Simulation summary

Compound & Symmetry & System & Functional & Remark & Result \\
\hline
orthorhombic calcium vanadium oxide CaV$_4$O$_6$ & Cmcm & (010) face, top layer 2 O, then O & r2SCAN & - & γ$_{surf}$ 1.9 J/m^2 \\
monoclinic strontium gold scandium telluride SrAuScTe$_3$ & P2$_1$/m & tellurium monovacancy (V$_{\mathrm{Te}}$), 2e site, x = 0.71, y = 0.25, z = 0.46, in the growth limit that most favours the defect & r2SCAN+rVV10 with HSE06 band edges & further charges may be stable & formation energy with the Fermi level at midgap 1.33 eV \\
rhombohedral zinc indium gallium oxide ZnInGaO$_4$ & R3m & rhodium replacing indium (Rh$_{\mathrm{In}}$) & HSE06 & - & PL FWHM (300 K, electron capture, initial charge +1) 0.56 eV \\
orthorhombic gallium aluminum nitride Ga$_2$AlN$_3$ & Imm2 & aluminum-on-gallium antisite (Al$_{\mathrm{Ga}}$), at the allowed chemical potentials that minimize its formation energy & r2SCAN with HSE06 band edges & - & energy of formation for net charge 0 with the electron chemical potential at the VBM -0.04 eV \\
Zn4SeS3 & P-43m & F on S's site, in the growth that favours it most & r2SCAN with HSE06 band edges & - & energy of formation for net charge +1 with the electron chemical potential at the VBM -0.62 eV; energy of formation for net charge -1 with the electron chemical potential at the VBM 3.83 eV \\
rhombohedral zirconium sulfide ZrS$_2$ & R-3m & tantalum replacing zirconium (Ta$_{\mathrm{Zr}}$), at the allowed chemical potentials that minimize its formation energy & r2SCAN+rVV10 with HSE06 band edges & further charges may be stable & formation energy with the Fermi level at midgap 0.04 eV \\
PdSe2O5 & C2/c & Er on Pd's site & r2SCAN+rVV10 with HSE06 band edges & further charges may be stable & no-phonon line energy for hole trapping by the defect in charge state 0 1.89 eV; relaxation energy E$_{rel}$ (hole capture, initial charge 0) 0.60 eV; mean energy of the phonons coupled to hole capture by a centre of charge 0 58 meV; lower bound on the electron–phonon coupling strength (Huang–Rhys S) for hole capture at defect charge 0 10.3; classical barrier for nonradiative hole capture in charge state 0 0.71 eV; vertical emission energy for radiative hole capture by the 0 state 1.30 eV \\
tetragonal NaBH$_4$ & P4$_2$/nmc & magnesium replacing sodium (Mg$_{\mathrm{Na}}$) & r2SCAN with HSE06 band edges & further charges may be stable & no-phonon line energy for hole trapping by the defect in charge state -1 6.11 eV; relaxation energy E$_{rel}$ (hole capture, initial charge -1) 1.52 eV; mean energy of the phonons coupled to hole capture by a centre of charge -1 49 meV; lower bound on the electron–phonon coupling strength (Huang–Rhys S) for hole capture at defect charge -1 30.7; classical barrier for nonradiative hole capture in charge state -1 3.47 eV; vertical emission energy for radiative hole capture by the -1 state 4.59 eV \\
cubic cadmium scandium selenide CdSc$_2$Se$_4$ & Fd-3m & (100) face, top layer a half layer of Cd, then 2 Se, from the bulk band edges & r2SCAN+rVV10 & - & CBM depth below vacuum 5.0 eV \\
indium oxide In$_2$O$_3$ & - & interstitial copper diffusion, bixbyite, q = +1 & r2SCAN & this method missed its lab check & three-dimensional diffusion barrier 0.41 eV \\
trigonal Cs$_2$Sn(NH$_2$)$_6$ & P-3 & aluminum replacing tin (Al$_{\mathrm{Sn}}$) & r2SCAN+rVV10 with HSE06 band edges & - & unpaired electron count at charge +1 0.00; unpaired electron count at charge 0 1; unpaired electron count at charge -1 0.00 \\
α-Al2O3 & R-3c & Mg on Al's site next to Mg on Al's site & HSE06 & the host may rearrange around Mg_Al–Mg_Al(+2) & binding energy of the complex for E$_F$ at the VBM (positive if bound) -0.06 eV \\
tetragonal ZnGa$_2$GeN$_4$ & I-42m & zinc monovacancy (V$_{\mathrm{Zn}}$) & r2SCAN with HSE06 band edges & - & ZPL of the conduction-band-to-defect transition (initial charge state -1) 1.44 eV; reorganisation energy λ for electron capture by a centre of charge -1 0.55 eV; ⟨ħω⟩ (e⁻ capture, initial q = -1) 58 meV; Huang–Rhys factor S (lower bound, electron capture, q = -1) 9.5; classical energy barrier to non-radiative electron capture by the defect in charge state -1 0.36 eV; emission peak energy for radiative electron capture in charge state -1 0.89 eV \\
tetragonal intermetallic W$_2$Ga$_5$ & P4/mbm & (201) face, top layer a half layer of Ga, then WGa & r2SCAN & - & γ$_{surf}$ 1.3 J/m^2 \\
monoclinic MoO$_2$Br$_2$ & Cc & - & r2SCAN+rVV10 & - & out-of-plane distance between a layer's outermost nuclei 4.81 Å; bulk interlayer spacing 7.48 Å; shortest interlayer contact 3.75 Å \\
monoclinic gadolinium copper oxide GdCu$_2$O$_4$ & C2/c & (110) face, top layer a half layer of Cu, then GdO & r2SCAN & - & E$_{vac}$ − E$_F$ 4.9 eV \\
monoclinic SrSn$_2$Cl$_6$·5H$_2$O & C2/c & oxygen monovacancy (V$_{\mathrm{O}}$), on the 4e position, fractional coordinates 0, 0.22, 0.25 & r2SCAN+rVV10 with HSE06 band edges & further charges may be stable & (+2/0) level relative to the valence band maximum 1.13 eV; (+2/0) level's depth below the conduction band minimum 3.69 eV \\
orthorhombic MnFe(PO$_4$)$_2$ & Pmn2$_1$ & (100) face, top layer 2 O, then MnFeP$_2$O$_4$, from the bulk band edges & HSE06 & - & valence band maximum below the vacuum level 9.2 eV \\
orthorhombic Ag$_2$CdSnSe$_2$S$_2$ & Fmm2 & (101) face, top layer Se$_2$S, then 2 Ag, from the bulk band edges & r2SCAN+rVV10 & - & CBM depth below vacuum 5.4 eV \\
WSe2 & P63/mmc & In migration by the interstitial mechanism, bulk 2H, charge +1 & HSE06 & r2SCAN's barrier changed by -0.24 eV from the smaller supercell to the larger, so it may not be converged in the cell's size & E$_{mig}$ within the (0 0 1) plane 1.39 eV \\
hexagonal intermetallic La$_3$MgBi$_5$ & P6$_3$/mcm & (10-11) face, top layer LaBi, then Bi & r2SCAN+rVV10 & - & E$_{vac}$ − E$_F$ 3.8 eV \\
orthorhombic intermetallic Mn$_2$CoSn$_3$ & Cmmm & (001) face, top layer a half layer of Sn, then Mn$_2$CoSn & r2SCAN & - & magnetic moment within the atomic spheres of the uppermost Co atoms 1.51 μB \\
orthorhombic FeOBr & Pmmn & - & r2SCAN+U+rVV10 & - & nearest-neighbour Fe–O distance 1.96 Å; nearest-neighbour Fe–Br distance 2.53 Å \\
tetragonal Ca$_2$Ge$_7$O$_{16}$ & P-4b2 & (201) face, top layer O, then Ge, from the bulk band edges & r2SCAN & - & CBM depth below vacuum 3.3 eV \\
Fe$_x$Ni$_{1-x}$Si (x = 0.75) & P2$_1$3 & random substitutional alloy & r2SCAN & - & ⟨d$_{NN}$(Fe–Fe)⟩ 2.72 Å; ⟨d$_{NN}$(Fe–Ni)⟩ 2.72 Å; ⟨d$_{NN}$(Fe–Si)⟩ 2.37 Å; ⟨d$_{NN}$(Ni–Ni)⟩ 2.70 Å; ⟨d$_{NN}$(Ni–Si)⟩ 2.39 Å \\
TiTa3N4 & Pm-3m & (111) surface, ending in TiTa3 over 4 N & r2SCAN & - & E$_{vac}$ − E$_F$ 5.1 eV \\
ThPt2Si2 & P4/nmm & - & r2SCAN & - & theoretical bandgap energy 0.0 eV \\
tetragonal niobium copper silicide Nb$_5$Cu$_4$Si$_4$ & I4/m & (110) face, top layer Cu, then NbCuSi & r2SCAN & - & γ$_{surf}$ 2.1 J/m^2 \\
tetragonal copper gallium aluminum telluride Cu$_2$GaAlTe$_4$ & I-4 & (101) face, top layer Cu, then Te, Cu, Te and Al, from the bulk band edges & r2SCAN+rVV10 & - & valence band maximum below the vacuum level 4.8 eV \\
tetragonal barium palladium antimonide BaPd$_2$Sb$_2$ & I4/mmm & (001) face, top layer Sb, then 2 Pd and, on the other side, top layer Ba, then Sb & r2SCAN+rVV10 & - & averaged surface energy E$_{surf}$ 0.94 J/m^2; mean surface stress (f$_{xx}$ + f$_{yy}$)/2 (tension positive) 0.7 N/m \\
rhombohedral Ge$_2$Se$_3$ & R-3m & (01-15) face, top layer Se, then Ge$_2$Se & r2SCAN+rVV10 & - & γ$_{surf}$ 0.3 J/m^2 \\
triclinic MoO(SO$_4$) & P-1 & (100) face, top layer S, then O & r2SCAN+U & - & empty surface state depth below E$_C$ 0.59 eV; mean tensile surface stress (τ$_{11}$ + τ$_{22}$)/2 1.8 N/m \\